{"formula": "monoclinic hafnium(IV) oxide", "case": "In substitutional on Hf complexed with a Ta substitutional on Hf (InHf–TaHf), charge -1, spin 1/2, about C1 symmetry, nucleus: O with 1 Hf at 2.01 Å, 1 Ta at 2.01 Å and 1 In at 2.24 Å, 2.01 Å from the atom with the most spin", "xc": "HSE06", "¹⁷O isotropic hyperfine coupling constant [MHz]": 4.88, "¹⁷O anisotropic HFCC A_aniso (A∥ = A_iso + 2A_aniso) [MHz]": -2.89, "net unpaired spin inside the atomic Voronoi polyhedron [electrons]": 0.033, "integrated s spin density inside the atomic PAW sphere [electrons]": -0.001}
{"formula": "sapphire (aluminum(III) oxide)", "case": "Cl substitutional on O complexed with a Ge substitutional on Al (ClO–GeAl), charge +1, spin 1/2, about C1 symmetry, nucleus: O with 3 Al at 1.83 to 1.97 Å and 1 Ge at 2.01 Å, 2.01 Å from the atom with the most spin", "xc": "r²SCAN on HSE06 geometries", "remark": "this charge is never the stable one; in a test radical the isotropic part was over 25% off the all-electron value", "¹⁷O isotropic hyperfine coupling constant [MHz]": -133, "¹⁷O anisotropic HFCC A_aniso (A∥ = A_iso + 2A_aniso) [MHz]": -22.0}
{"formula": "ordered Hf0.5Zr0.5O2", "sg": "Pc, #7", "case": "C substitutional on O complexed with a Ti substitutional on Hf (CO–TiHf), polar orthorhombic phase, Hf and Zr in alternate (001) planes, charge +1, spin 1/2, on the O site with 2 Hf and 1 Zr at a mean 2.11 Å, about C1 symmetry, nucleus: O with 1 Ti at 1.96 Å, 2 Zr at 2.14 to 2.28 Å and 1 Hf at 2.26 Å, 2.65 Å from the atom with the most spin", "xc": "HSE06", "remark": "this charge is never the stable one", "¹⁷O isotropic hyperfine coupling constant [MHz]": -11.3, "¹⁷O anisotropic HFCC A_aniso (A∥ = A_iso + 2A_aniso) [MHz]": -4.03, "CQ(¹⁷O) [MHz]": -0.91, "asymmetry parameter of the electric-field-gradient (EFG) tensor": 0.61, "net unpaired spin inside the atomic Voronoi polyhedron [electrons]": 0.025, "integrated s spin density inside the atomic PAW sphere [electrons]": 0.001}
{"formula": "monoclinic zirconium(IV) oxide", "case": "Al substitutional on Zr complexed with a N substitutional on O (AlZr–NO), charge +3, spin 1/2, on the O site with 3 Zr at a mean 2.09 Å, about C1 symmetry, nucleus: O with 1 N at 1.35 Å and 2 Zr at 2.19 to 2.31 Å, 1.35 Å from the atom with the most spin", "xc": "HSE06", "¹⁷O isotropic hyperfine coupling constant [MHz]": -11.1, "¹⁷O anisotropic HFCC A_aniso (A∥ = A_iso + 2A_aniso) [MHz]": -20.8, "CQ(¹⁷O) [MHz]": -12.8, "asymmetry parameter of the electric-field-gradient (EFG) tensor": 0.55, "net unpaired spin inside the atomic Voronoi polyhedron [electrons]": 0.109, "integrated s spin density inside the atomic PAW sphere [electrons]": 0.002}